a (10-10)-oriented InGaSe3 surface (space group P61) was studied in DFT (r2SCAN) (remark: perhaps lowered by a distortion), where its E_surf equals 0.36 J/m2.

Within r2SCAN+rVV10, a (001)-oriented Ba2RuO3 surface (space group Immm) is found to have an E_surf of 0.70 J/m2.

Within DFT (r2SCAN), a (10-12)-oriented SrIr2O6 surface (space group P-31m) (remark: may be polar) is found to have an E_surf of 0.95 J/m2.

Within DFT (r2SCAN), a (111)-oriented Mn5Ir surface (space group Cmmm) is found to have an E_surf of 2.02 J/m2.

a (201)-oriented Y5Sn4 surface (space group Cmce) was studied in DFT (r2SCAN), where its E_surf equals 1.14 J/m2.

Within DFT (r2SCAN), a (10-4)-oriented Sc4Hf3O12 surface (space group P-1) is found to have an E_surf of 1.19 J/m2.

Within DFT (r2SCAN), the (011) surface of BaTbAgTe3 (space group Cmcm) is found to have an E_surf of 0.37 J/m2.

Within DFT (r2SCAN), the (0001) surface of Ti6Ga2O (space group P-3m1) is found to have an E_surf of 1.88 J/m2.

Within DFT (r2SCAN), a (10-10)-oriented Ca7Cu16MgS16 surface (space group P-3m1) is found to have an E_surf of 0.75 J/m2.

a (131)-oriented V2FeGe surface (space group Ama2) was studied in DFT (r2SCAN), where its E_surf equals 2.16 J/m2.

Within r2SCAN+rVV10, the (01-18) surface of YB (space group R-3m) is found to have an E_surf of 1.33 J/m2.

a (0001)-oriented RbZnP surface (space group P63/mmc) was studied in DFT (r2SCAN) (remark: may be polar), where its E_surf equals 0.87 J/m2.

a (100)-oriented Hg7In32CrSe24 surface (space group P1) was studied in r2SCAN+rVV10, where its E_surf equals 0.45 J/m2.

a (121)-oriented Ti4Pb surface (space group I4/m) was studied in DFT (r2SCAN), where its E_surf equals 1.51 J/m2.

a (111)-oriented Ag2Se surface (space group P212121) was studied in r2SCAN+rVV10 (remark: perhaps lowered by a distortion), where its E_surf equals 0.61 J/m2.

Within DFT (r2SCAN), a (001)-oriented Na2Cu4In3 surface (space group C2/m) (remark: perhaps lowered by a distortion) is found to have an E_surf of 0.34 J/m2.

Within DFT (r2SCAN), the (110) surface of Cu2HgSnS4 (space group I-42m) is found to have an E_surf of 0.45 J/m2.

The (01-15) surface of InGe6Se8 (space group R-3) was studied in r2SCAN+rVV10, where its E_surf equals 0.21 J/m2.

Within DFT (r2SCAN), a (11-20)-oriented Rh2SnBi surface (space group P-6m2) is found to have an E_surf of 1.20 J/m2.

The (01-11) surface of Hf3TaAl2C2 (space group P3m1) was studied in DFT (LDA), where its E_surf equals 2.46 J/m2.

Within DFT (r2SCAN), a (110)-oriented Na2In2SiS6 surface (space group Cc) is found to have an E_surf of 0.36 J/m2.

a (321)-oriented La4Rh3 surface (space group I-43d) was studied in r2SCAN+rVV10 (remark: perhaps lowered by a distortion), where its E_surf equals 1.13 J/m2.

Within r2SCAN+rVV10, a (101)-oriented S8O surface (space group Pca21) is found to have an E_surf of 0.17 J/m2.

The (110) surface of Mg8Hg7Zn16GeS32 (space group P-42m) was studied in DFT (r2SCAN), where its E_surf equals 0.43 J/m2.